Simulation summary

tetragonal Mg3Sc4Rh(1 1 0) (P4/mmm), 11.5 Å film | HSE06 (remark: doubtful) | total magnetic moment per atom: 0.13 μB per atom
rock-salt TaC | vdW-DF2 | density of states within about 0.4 eV of the Fermi energy: 0.319 states/eV per atom
sulvanite-type Cu3TaTe4, Bi_Te defect, 1 in 16 | WC | theoretical width of the largest electronic gap close to EF: 0.848 eV | theoretical HOMO-LUMO energy gap ΔEHL: 0.000 eV
rhombohedral In3AlN4 (R-3m) | HSE06 | theoretical smallest valence-to-conduction band gap at the same k-point: 1.959 eV
tetragonal Lu2Sc2Cu4O4Se3S (I4mm) | r²SCAN | ρ: 7.074 g/cm^3 | mean NN distance: 2.270 Å | a-axis length: 5.287 Å | lattice parameter c: 17.25 Å | average distance from Se to its 4 nearest neighbors: 2.515 Å | average distance from S to its 4 nearest neighbors: 2.357 Å
monoclinic K4AuCuP2 (C2/m) | AM05+U | theoretical VBM–CBM gap: 1.18 eV
tetragonal LiAgSO4 (I-4) | r²SCAN | theoretical width of the largest electronic gap close to EF: 3.248 eV | theoretical HOMO-LUMO energy gap ΔEHL: 3.248 eV
monoclinic Ge8S3Te5 (Cm), S_Ge[0] defect (site 3 of 5), 32-atom cell, from the pure elements | LDA (remark: doubtful: it includes the strain energy of another functional's geometry) | formation energy E_f: 1.07 eV
cubic Ca2Nb2O7 (Fd-3m), Ag_Ca defect, 1 in 8 | r2SCAN+D3(BJ)-ATM | net spin magnetic moment per cell: 1 Bohr magnetons | maximum local spin moment: 0.400 Bohr magnetons
Ta4Ti3VFe4 (P2/m) | GGA-PBEsol | formation enthalpy: -0.22 eV per atom
monoclinic ZrPt4S5Se5 (Cm), ultrathin sheet, 2 layers | r2SCAN+D3(BJ) | mean NN distance: 2.449 Å | vertical height h between the lowest and highest atoms: 8.807 Å | mean spacing of neighbouring layers: 5.622 Å
orthorhombic Ca2AgGa5 (Cmcm) | GGA-PBEsol | density of states within about 0.4 eV of the Fermi energy: 0.316 states/eV per atom | isotropic shear modulus μ (Hill approximation): 34.07 GPa | Young's modulus (Voigt–Reuss–Hill average): 85.75 GPa | ν (Hill average): 0.259 | longitudinal acoustic velocity (polycrystalline average): 4.346 km/s | polycrystalline shear wave velocity: 2.480 km/s
CoSeBr (C2/m), sheet, 3 layers | HISS | theoretical smallest valence-to-conduction band gap at the same k-point: 2.468 eV | orientationally averaged effective hole mass (harmonic average): 2.007 m₀
tetragonal Zn2InAl2 (I4/mmm) | r2SCAN+SOC | density of states within about 0.2 eV of the Fermi energy: 0.241 states/eV per atom
trigonal GaAlAs2 (P3m1), Pb_Ga defect (site 1 of 3), 1 in 12 | PBEsol+D3(BJ) | theoretical HOMO-LUMO energy gap ΔEHL: 0.000 eV
full-Heusler MnCo2Al, Pb_Mn defect, 12.5% Pb | SOGGA | density of states within about 0.4 eV of the Fermi energy: 0.637 states/eV per atom | spin polarisation near the Fermi level: 61.30 % | net spin magnetic moment per cell: 29.06 Bohr magnetons | maximum local spin moment: 2.759 Bohr magnetons
Li3NbO4 (Pmn21), (010) surface, 11.2 Å film | SevenNet-0 (machine-learned potential) | surface formation energy: 0.44 J m-2
monoclinic InGaPAs (P2) | r²SCAN | a-axis length: 5.768 Å | lattice constant b: 5.824 Å | lattice parameter c: 9.093 Å
rhombohedral Hf2Mo3Cr (R-3m), Mo_Cr[0] defect, 24-atom cell | TASK | density of states within about 0.4 eV of the Fermi energy: 0.523 states/eV per atom
monoclinic BaAs2P(0 0 1) (C2/m), 4.5 Å film | HSEsol | theoretical smallest valence-to-conduction band gap at the same k-point: 0.784 eV
monoclinic SnGeTe2(0 1 0) (Cm), 6.4 Å film | GGA-PBEsol | ionization energy: 4.60 eV
monoclinic RhTeBr (P2_1/m), ultrathin sheet, 4 layers | rVV10 | E_vac − E_CBM: 5.66 eV
monoclinic Ag3Br2Cl3 (Cm) | PET-OMat-S (machine-learned potential) | volume per atom: 28.3 Å^3/atom
Sr2AuBi (Fm-3m) | GGA-PBEsol | volume per atom: 30.3 Å^3/atom
MgSb2F8, neutral F vacancy (site 3 of 3) in a sheet, 33-atom cell | GGA-PBEsol | net spin magnetic moment per cell: 1 Bohr magnetons | maximum local spin moment: 0.118 Bohr magnetons
tetragonal Ti5Zn4Al (P4/mmm) | PET-OMat-S (machine-learned potential) | volume per atom: 15.7 Å^3/atom
orthorhombic PdAu4Al (Amm2) | GGA-PBEsol | lowest zone-center optical phonon frequency (negative if imaginary): 65.49 cm-1
CsBrF6 (R-3m), Cl substituting for Br, 1 in 4 | PET-OMat-S (machine-learned potential) | energy of substitution: 2.41 eV
Y2NiSi2 (C2/m) | HSE06 (remark: doubtful: it includes the strain energy of another functional's geometry) | formation enthalpy: -0.89 eV per atom
BiSeBr, V_Br[0] defect in a sheet, 36-atom cell, from the pure elements | HSE06 | formation energy E_f: 2.07 eV
monoclinic PtCo2NiGe4 (Pm) | r²SCAN | formation enthalpy: -0.25 eV per atom
K2HSBr (P21/m), neutral S vacancy, 40-atom cell, from the pure elements | GGA-PBEsol | formation energy E_f: 2.17 eV